Calculated properties

## (10-10)-oriented Cu6 La2 P3 surface (P-62m), 12.4 Å thick film
DFT-LDA results
remark: doubtful: it includes the strain energy of another functional's geometry
surface energy: 1.1 J m⁻²

## CoPt2Ni3 (Cm)
r²SCAN results
atomic volume: 13 Å^3/atom

## BaPdP (P63/mmc), (11-20) surface, 4.2 Å film
HISS+SOC results
remark: doubtful: it includes the strain energy of another functional's geometry
surface energy: 0.8 J m⁻²

## fergusonite yttrium niobate (C2/c), substitutional La impurity at the Y site, 1 in every 8 substituted
WC results
remark: doubtful: it includes the strain energy of another functional's geometry
energy of substitution: 0.6 eV

## Ba2 Na1 O9 Ta3 (P-3m1), neutral interstitial B, 30-atom supercell, referenced to the pure elements
r²SCAN results
E_form: 3.9 eV

## Ag5 Br2 F3 (C2/m), neutral Ag-site vacancy (10-fold site), 30-atom supercell, referenced to the pure elements
GAM results
remark: doubtful: it includes the strain energy of another functional's geometry
E_form: 0.5 eV

## Cr1 O4 Sc1 Zn1 (Imma), neutral Sc-on-Zn antisite, 28-atom supercell, referenced to the pure elements
r²SCAN+rVV10 results
E_form: -2.8 eV

## As1 C2 Ga1 Ti4 (P-6m2)
SevenNet-0 (machine-learned potential) results
remark: without LO-TO splitting
maximum zone-center phonon frequency (no LO-TO splitting): 527 cm^-1

## As1 Li6 P1 S2 Se6 (Cm)
HSE results
average distance d_avg from P to the 4 nearest atoms: 2.167 Å
average distance d_avg from As to the 4 nearest atoms: 2.283 Å

## C1 N1 Si1 Ti4 (Cmc2_1)
PET-OMAD-S (machine-learned potential) results
bulk modulus: 182 GPa

## Ga1 Pu2 Zn3 (R-3m)
TM results
remark: doubtful: it includes the strain energy of another functional's geometry
enthalpy of mixing ΔH_mix from the Fd-3m end members PuZn2 and PuGa2: -21.86 meV per atom

## Co1 Cu1 (P3m1), substitutional Ni impurity at the Cu site (site 4 of 4), 25% Ni doping
GGA-PBEsol results
electronic DOS in a window of about ±0.4 eV centered on the Fermi energy: 0.865 states/eV per atom
spin polarisation of the electronic states near the Fermi level: -46.08 %
cell spin magnetic moment: 6.564 μB
largest on-site spin moment: 1.680 μB

## Sn5 Te6 (C2/m)
DFT-LDA results
electronic DOS in a window of about ±0.4 eV centered on the Fermi energy: 0.525 states/eV per atom

## Ge2 W1 Zr2 (P4/mbm)
r²SCAN results
atomic volume: 18 Å^3/atom

## 4H-lead(II) iodide (P6_3mc)
r²SCAN+D3(BJ) results
lattice parameter a: 4.581 Å
c-axis lattice parameter: 14.20 Å
measured: a = 4.557, c = 13.958 Å (Cd(OH)Cl type (C27))

## corundum-type indium(III) oxide, substitutional Li impurity at the In site, 1 in every 12 substituted
r²SCAN results
cell spin magnetic moment: 2 μB
largest on-site spin moment: 0.374 μB

## Re1 S1 Se7 W3 (P1), substitutional Sc impurity at the W site (next to 2 S and 4 Se), 1 in every 6 substituted
PET-OMAD-S (machine-learned potential) results
remark: doubtful: it includes the strain energy of another functional's geometry
energy of substitution: -0.8 eV

## Ag1 La2 Si1, film, in (010) orientation,, film thickness ~9 Å, plane indexed on the ordered lattice, Au replacing the outermost Ag atoms
DFT-LDA results
work function: 3.2 eV

## Ag2 Cl4 Zn1 (I-4), substitutional Se impurity at the Cl site, 12.5% Se doping
DFT-LDA results
remark: doubtful: the cells may differ in a second way, such as a distortion that only some of them made, so their differences needn't come from the stated change
largest on-site spin moment: 0.646 μB

## Au3Al2 (R-3m), neutral Au interstitial, 35-atom cell, Au-rich
optB88-vdW results
remark: doubtful: it includes the strain energy of another functional's geometry
E_form: 2.4 eV

## ordered Ge0.5Si5.5C (Cm), neutral C-site vacancy (site 1 of 2), 28-atom supercell, referenced to the pure elements
GGA-PBEsol results
remark: doubtful: a label or description may not fit the structure that was computed
E_form: 0.5 eV

## Ag1 Al8 Cu1 Rh2 (P-1)
N12 results
remark: doubtful
electronic DOS in a window of about ±0.4 eV centered on the Fermi energy: 0.272 states/eV per atom

## Ba4IrCuZn2 (P-6m2), neutral Ba vacancy (next to 3 Ir and 3 Zn), 32-atom cell, from the pure elements
r²SCAN results
remark: doubtful
E_form: 2.2 eV

## HfTiSe4 (P2/m), Ta substituting for Ti, 1 in 4
MS-PBEl results
electronic DOS in a window of about ±0.4 eV centered on the Fermi energy: 0.310 states/eV per atom